[r2SCAN] Hf24FeGe15 in Imm2, #44, isolated Fe impurity (remark: with the Fe on Hf): dopant solution energy = 0.91 eV, E_sol(dopant) at the solubility limit = 1.05 eV, solute misfit volume ΔV = -7.5 Å^3, Eb (solute–vacancy) = 0.43 eV
[r2SCAN] Zn2SiO4-IV, interstitial P (remark: may include the filling of a band, with the framework broken): binding energy of a single interstitial P atom = -4.03 eV
[r2SCAN+U+rVV10] Na2Ni3O5(113) surface in C2/m, #12: E_vac − EF = 4.6 eV
[LDA] ordered Hf0.5Zr0.5N in R-3m, #166: shear modulus of elasticity = 172 GPa, modulus of elasticity in tension = 432 GPa